{"formula": "interface between Cu (111) and Si3N4 (10−10) (β-silicon nitride structure)", "xc": "r2SCAN+rVV10 with HSE06 band edges", "barrier height Φ_Bn [eV]": 3.76}
{"formula": "interface between Pt (111) and VC (110) (rock salt type)", "xc": "r2SCAN+rVV10", "interface spacing [angstrom]": 1.80}
{"formula": "Fm-3m Mg2Si(111) on Pmn21 Cu2MgSiSe4(010)", "xc": "r2SCAN+rVV10 with HSE06 band edges", "valence-band edge of Mg2Si above that of Cu2MgSiSe4 [eV]": 1.06, "conduction-band edge of Mg2Si above that of Cu2MgSiSe4 [eV]": -0.52}
{"formula": "orthorhombic ScAlN2 (110) [wurtzite (10-10)] on cubic Lu2Ti2O7 (110)", "xc": "r2SCAN+rVV10 with HSE06 band edges", "valence-band edge of ScAlN2 above that of Lu2Ti2O7 [eV]": 1.99, "conduction-band edge of ScAlN2 above that of Lu2Ti2O7 [eV]": 1.92}
{"formula": "I4/mcm Hf2Si(101) on P63/mmc SrCuAs(10-10)", "xc": "r2SCAN+rVV10 with HSE06 band edges", "remark": "this method failed a lab check: a barrier's change between two metals on one substrate", "barrier height Φ_Bn [eV]": 0.58, "barrier height Φ_Bp [eV]": -0.06}
{"formula": "ferroelectric orthorhombic HfO2 (100)/SiO2 (001) (P4_12_12) stack", "xc": "r2SCAN+rVV10", "shortest interatomic distance across the interface [angstrom]": 1.63, "dipole-induced potential shift at the interface [eV]": -0.40}
{"formula": "MgS1−xTex (x = 0.0625)/ZnxCd1−xS (x = 0.5) heterojunction grown on GaAs(001)", "xc": "HSE06 + SOC", "conduction-band edge of Zn0.5Cd0.5S above that of MgS0.9375Te0.0625 [eV]": -0.943, "valence-band edge of MgS0.9375Te0.0625 above that of Zn0.5Cd0.5S [eV]": -0.123, "calculated energy gap of MgS0.9375Te0.0625 [eV]": 3.631, "calculated energy gap of Zn0.5Cd0.5S [eV]": 2.565}
{"formula": "a-ZrO2 with a largely disordered Be3Hf overlayer, with 7 O/nm² at the interface", "xc": "DFT-r2SCAN", "remark": "a learned potential made the glass; this method failed its lab check", "Φ_m,eff [eV]": 3.481}